Calculated properties

With derived from displacements and Berry phases for the dielectric response (r²SCAN+U), we obtain for orthorhombic VSbO3 (Pnma) a mean polar phonon frequency of 165 cm⁻¹.
With derived from displacements and Berry phases for the dielectric response (r²SCAN+U), we obtain for triclinic Fe9O10 (P-1) a mean polar phonon frequency of 295 cm⁻¹.